Task: estimate the r²SCAN+rVV10 result for the reaction O-H* + O-In(OH)2* → (O)2In(OH)* + H2O (condensation; following O-H* + InMe3 → O-InMe2* + CH4 and then O-InMe2* + H2O → O-InMe(OH)* + CH4 and then O-InMe(OH)* + H2O → O-In(OH)2* + CH4; the grafted In is bonded to one O and two OH of the surface) on hydroxylated α-Al2O3(0001) slab carrying 15.3 bridging OH groups per square nanometre (1.37 nm² cell).
Answer: zero-point correction to the reaction barrier -0.10 eV and change in zero-point energy on reaction to the separated products -0.10 eV

Task: estimate the r²SCAN+rVV10 result for the reaction O-Cr(C5H5)* + H2O → O-Cr(OH)* + CpH (co-reactant's ligand exchange; following O-H* + CrCp2 → O-Cr(C5H5)* + CpH; the grafted Cr is bonded to one O and one OH of the surface) on OH-terminated α-cristobalite SiO2(101), 4.9 single SiOH/nm² (1.63 nm² cell).
Answer: ZPE correction to the activation barrier, relative to the adsorbed state -0.16 eV, ΔZPE of the transition state relative to the separated reactants -0.03 eV, zero-point vibrational energy (ZPVE) correction to the adsorption energy of the reactant before it reacts 0.13 eV and zero-point vibrational energy (ZPVE) correction to the reaction energy between separated reactants and separated products 0.02 eV